MACE-MPA-0 (machine-learned potential) predicts that K3O9SbTa2 in P-3m1 (remark: without LO-TO splitting) has a highest phonon wavenumber at q = 0 (without LO–TO splitting) of 850 cm⁻¹. r²SCAN gives BaPPd in P6_3/mmc a bulk modulus B0 of 73 GPa. PBE0 gives Al6BGaN8 in F-43m (at p = 6 GPa) a calculated direct band gap of 5.224 eV. MS0 gives Se4Sn3Sr in Pm-3m a cell volume per atom of 28.1 Å³/atom. rev-vdW-DF2 gives TaSnSe2 in P-6m2 (remark: without LO-TO splitting) a highest phonon wavenumber at q = 0 (without LO–TO splitting) of 274 cm⁻¹. AM05 predicts that CuIO6Sr in P312 (+1.5% strain applied along the [1-100] axis) has a maximum site-projected spin moment of 0.000 Bohr magnetons. HSE gives CuMo3Ti4 in Pmmm a calculated band gap of 0.00 eV. r²SCAN gives BaCaSe2 in P6_3/mmc (remark: without LO-TO splitting) a highest phonon wavenumber at q = 0 (without LO–TO splitting) of 243 cm⁻¹. HISS predicts that S2Se4Zr3 in P-3m1 (biaxial ε∥ = -1%, (0001) plane) has a calculated direct band gap of 1.792 eV. HSE predicts that Mg2S3TeZn2 in Amm2 (at p = 4 GPa) has a calculated band gap of 2.08 eV. HSE12s+SOC gives Zr2SSeTe2 in P3m1 a calculated band gap of 0.00 eV. GGA-PBEsol gives MoNb2Ta in Fm-3m a cell volume per atom of 16.9 Å³/atom. LDA gives Cs2Mg2S4Sr in C2/m an E_f of -1.66 eV per atom. LAK predicts that BBa2IN2 in R-3m has a calculated band gap of 2.63 eV. HSE predicts that AgCs3K2Sb2 in R-3m (biaxial ε∥ = -3%, (0001) plane) has a strain along the (0001) plane normal of 0.961 %. HSE predicts that InB3P3As in P3m1 has an E_f of -0.05 eV per atom. HSE gives BTeTi2 in R-3m (remark: without LO-TO splitting) a highest phonon wavenumber at q = 0 (without LO–TO splitting) of 557 cm⁻¹. MACE-MPA-0 (machine-learned potential) predicts that AlAuPt2 in P4/mmm has an elastic stiffness coefficient c44 of 78.85 GPa, a Poisson's ratio from the Hill-averaged bulk and shear moduli of 0.354, a longitudinal wave velocity of the polycrystalline aggregate of 4.204 km s⁻¹, a transverse elastic wave velocity in the polycrystal of 1.996 km s⁻¹ and a θD^el of 267.6 K. GGA-PBEsol predicts that Cs2SnZn2Te4 in C2/m has an E_f of -0.64 eV per atom. r²SCAN predicts that rocksalt columbium carbide in Fm-3m (+2.25% strain applied along the [111] axis) has a lowest optical-branch frequency at the BZ center (negative for an imaginary mode) of 493.6 cm⁻¹. MS-B86bl predicts that Ba2LuZrO6 in C2/m has a N(E) within ~0.2 eV of EF of 1.021 states/eV per atom. MACE-MPA-0 (machine-learned potential) gives Cu4FeS4 in I-42m (remark: without LO-TO splitting) a highest phonon wavenumber at q = 0 (without LO–TO splitting) of 335 cm⁻¹. r²SCAN predicts that NiAs-type CrS in P63/mmc (on the lattice of NbS) (remark: doubtful) has a lowest optical-branch frequency at the BZ center (negative for an imaginary mode) of 114.7 cm⁻¹. HSEsol predicts that CGe3Si3Zr in Pmm2 (remark: without LO-TO splitting) has a highest phonon wavenumber at q = 0 (without LO–TO splitting) of 724 cm⁻¹.